DFT results

compound  case  method  remark  net charge on N from ground-state IAO population analysis [e]
amorphous Al2O3 film on amorphous InGa3Zn2O8  added N atom (bonded to 5 Al at 1.84 to 2.23 Å; 5.4 Å into the amorphous Al2O3 from the interface) at an O vacancy with added N (charge -1; 5.4 Å into the amorphous Al2O3 from the interface) in a stack  HSE06  one small model of the interface; includes a wider rearrangement of the stack  -1.11